Computed values

[rev-vdW-DF2] trigonal Hf2ZrS3Se3 [P3m1, No. 156], neutral Se on the Hf site (Se_Hf) (next to 3 S and 3 Se), 36-atom cell, from the pure elements: E_form = 5.05 eV
[PET-OMat-S+D3(BJ) (machine-learned potential)] tetragonal ordered AlSb0.5As0.5 [P-4m2, No. 115], neutral Sb on the As site (Sb_As), 32-atom cell, from the pure elements: E_form = 0.63 eV
[GGA-PBEsol] cubic SnO2 [Pa-3, No. 205]: cell length a = 5.103 Å, crystal density = 7.531 g/cm³, mean NN distance = 2.084 Å, smallest interatomic separation = 2.084 Å; vs experiment: SnO2 (cassiterite, P42/mnm): density = 6.99 g/cm³ (gem-quality mineral)
[GGA-PBE] orthorhombic tantalum oxide (Ta2O5) [Cmmm, No. 65] (remark: doubtful: it includes the strain energy of another functional's geometry): heat of formation = -2.83 eV/atom; vs experiment: Ta2O5 (phase not stated): formation enthalpy = -488.8 kcal/mol (298 K, combustion calorimetry)